Calculated properties

At the r²SCAN with HSE06 band edges level, Mn_Mg in tetragonal ordered Mg0.5Zn0.5S (P-4m2, no. 115) (remark: Its formation energy is below zero at every Fermi level, so either the crystal takes up this defect in bulk, or a competing phase that would limit it isn't listed) shows a unpaired electrons (charge +1) of 4 and a unpaired electrons (charge 0) of 5. According to r2SCAN meta-GGA, an orthorhombic ScMn2BC(100) slab (Cmcm, no. 63) (top layer ScMn2BC, then ScMn2BC) has a tensile surface stress averaged over directions of 0.2 N/m.